With r²SCAN, we obtain for Rh4Ir (space group I4/m) an unscreened plasma energy of the conduction electrons of 9.00 eV, a smallest eigenvalue of the unscreened plasma frequency tensor of 8.92 eV, an energy of the lowest-lying plasmon of 9.04 eV, a plasmonic figure of merit −ε′/ε″ at 633 nm of 1.0, a solar absorptance of an opaque sample of 17 % and a visible light transmittance of a 10 nm film of 9 %.
Calculations on Y2Rh2Al (space group Immm) with r²SCAN yield a Fermi-level density of states of 0.50 per eV per atom.
With r2SCAN+U, we obtain for CaNi2(PO4)2 (space group R-3) a number of 3d electrons per nickel atom in filled states of 8.2, a nickel 3d band centre (filled states only, valence band top at zero) of -2.43 eV, a number of 3p electrons per phosphorus atom in filled states of 1.1, a phosphorus 3p band centre (filled states only, valence band top at zero) of -5.20 eV, a number of 2p electrons per oxygen atom in filled states of 5.1 and an oxygen 2p band centre (filled states only, valence band top at zero) of -3.00 eV.
With r²SCAN, we obtain for ScCu4Au (space group F-43m) a real part of the dielectric function at 633 nm of -2.3 and an ε_2 at 633 nm of 21.
With r²SCAN, we obtain for MgPtZn3 (space group Cmcm) an electric field gradient V_zz at Mg of -2.09 ×10²¹ V/m², an asymmetry parameter η of the Mg EFG tensor of 0.46, an absolute value of the nuclear quadrupole coupling constant of magnesium of 10.1 MHz and a highest ν_NQR(Mg) of 2.91 MHz.
With r²SCAN, we obtain for LaSi3 (space group Cmcm) a La 5d PDOS at E_F (states/eV/La atom) of 0.46, a La 4f PDOS at E_F (states/eV/La atom) of 0.064 and a Si 3p PDOS at E_F (states/eV/Si atom) of 0.26.
With r2SCAN+rVV10, we obtain for RbH2SBr (space group Pmma) a bromine 4p band centre (filled states only, valence band top at zero) of -0.50 eV.
Calculations on Ga2GeS4 (space group Cccm) with r²SCAN yield an energy above hull (E_hull) of 135 meV atom⁻¹, an E_coh of 3.59 eV per atom and a calculated density of 3.83 g cm⁻³.
Calculations on Ca2GaNbO6 (space group C2/m) with r²SCAN yield a VB1–VB2 splitting of 0.15 eV.
With r2SCAN+rVV10 shifted to the HSE06 gap, we obtain for Cs4AuH3 (space group Pmmm) a refractive index in the long-wavelength limit of 1.85, an optical permittivity ε_opt of 3.41, a RI at 589 nm of 1.96, a birefringence Δn at long wavelengths of 0.010, a birefringence value (Δn) at λ = 589 nm of 0.027 and a photon energy at which the direct absorption coefficient reaches 1 μm⁻¹ of 2.68 eV.
Calculations on Gd2SiO4Te (space group Pbcm) with r²SCAN yield an elastic modulus c11 of 224 GPa, an elastic modulus c12 of 95.0 GPa, an elastic modulus c13 of 72.4 GPa, an elastic modulus c22 of 197 GPa, an elastic modulus c23 of 69.1 GPa and an elastic modulus c33 of 183 GPa.
With r²SCAN, we obtain for BaMg2F8 (space group C2/m) an average electron effective mass of 11.00 m0.